Simulation summary

| crystal | symmetry | case | theory | remark | result |
|---|---|---|---|---|---|
| substitutional Ti on the W site in amorphous W64B20N16 | - | site-averaged | r2SCAN | a learned potential made the glass | net atomic charge of Ti from Bader analysis 1.41 e; Bader volume of Ti 9.0 Å3; m_Ti 0 Bohr magnetons; nearest-neighbour distance from Ti 2.05 Å |
| bare TiO2 rutile (110) surface | - | surface Ti atom (bonded to 5 O, and to O of the adsorbate; 1.3 Å below the adsorbate-free surface's top heavy atom; one of 2 alike) beside reacted hexafluoroacetylacetone (enol) (split into C5HF6O2 (on Ti) and H (on O)), 0.87 nm⁻² coverage | r²SCAN on r²SCAN+rVV10 geometries | other products may be lower; less sure, as electrons probably drifted into a level that the hole pulls down | Bader atomic charge q(Ti) in the core-hole final state, hole charge counted 2.12 e |
| excess Ti atom in non-crystalline W39Si23N38 | - | relaxation started from the biggest holes in the network, averaged over sites | r2SCAN | a learned potential made the glass | QTAIM charge of Ti at the equilibrium position 1.64 e; volume enclosed by the zero-flux surfaces around Ti at its equilibrium site 9.6 Å3; magnetic moment of Ti at its equilibrium site 0 Bohr magnetons; shortest interatomic distance from Ti after relaxation 2.03 Å |
| pristine (001) facet of C54-type TiSi2 | - | surface Ti atom (bonded to 8 Si, and to P of the adsorbate; level with the adsorbate-free surface's top heavy atom) beside reacted PCl3 (split into P (on Si and Ti) and 3 × Cl (on Ti)), 0.64 nm⁻² coverage | r²SCAN on r²SCAN+rVV10 geometries | the thin slab distorts; the surface is metastable, as it has a lower form; other products may be lower | Q_Bader of Ti (ground state) 1.28 e; Bader atomic charge q(Ti) in the core-hole final state, hole charge counted 0.88 e |
| metal-insulator-metal stack (amorphous HfO2, TiN(001) electrodes) | - | Ti atom (bonded to 5 N at 2.00 to 2.16 Å and 1 F at 2.17 Å; bonded to the added F; in the electrode's outer plane) at F on O's site (2.0 Å into the amorphous HfO2 from the electrode's outer plane) in a stack | r2SCAN | one small model of the interface; the stack has a lower, rebuilt form | topological (Bader) charge of Ti in the ground state 1.85 e |
| additional Ti atom in carbon-doped oxide (SiCOH) with one methyl per Si atom | - | q = +1, mean over supercells | r2SCAN | the glass is a bond-switching model; a saddle is unconfirmed; an electronic state is unsure | QTAIM charge of Ti at the transition state of migration 1.33 e; total magnetic moment at the transition state of migration 1.7 Bohr magnetons; distance between Ti and the closest neighboring atom in the activated state of migration 1.80 Å; distortion energy of the amorphous matrix at the saddle point for migration 3.51 eV |
| hydroxylated α-Al2O3(0001) termination with 15.3 μ-OH/nm² | - | Ti atom (bonded to 4 O, and to O of the surface) of intact adsorbed Ti(OEt)4, 0.73 nm⁻² coverage | r²SCAN on r²SCAN+rVV10 geometries | - | Q_Bader of Ti (ground state) 2.27 e |
| TiN(100) (clean surface) | - | surface Ti atom (bonded to 5 N, and to B of the adsorbate; 0.1 Å below the adsorbate-free surface's top heavy atom) beside the adsorbed product of the step BCl3 → BCl2* + Cl*, 0.86 nm⁻² coverage | r²SCAN on r²SCAN+rVV10 geometries | the product may have lower forms | Q_Bader of Ti (ground state) 1.74 e; Bader atomic charge q(Ti) in the core-hole final state, hole charge counted 1.38 e |
| RuSi (ruthenium silicide) | Pm-3m | titanium hopping between interstitial positions | r2SCAN | - | Bader charge on Ti at the saddle point 1.14 e; magnetic moment of Ti at the transition state 0 Bohr magnetons; V_rel (saddle point) 29.6 Å3; nearest titanium-ruthenium distance at the transition state 2.16 Å; nearest titanium-silicon distance at the transition state 2.25 Å |